DFT results

1. amorphous InGaZnO4 of low density (5.53 g/cm³), O atom (bonded to 1 In, 2 Ga and 1 Zn at 1.89 to 2.27 Å), defect-free, quenched sample 5: LAK on r2SCAN geometries (remark: such values missed their lab check; a learned potential made the glass) ¹⁷O QCC (C_Q) 2.75 MHz